Computed values

[EAM (force field)] TiPt7 (I4/mmm), +0.5% biaxial strain in the (001) plane: volume = 15.3 Å³ per atom
[MACE-MPA-0 (machine-learned potential)] KNaMnH6 (F-43m, No. 216): volume = 13.5 Å³ per atom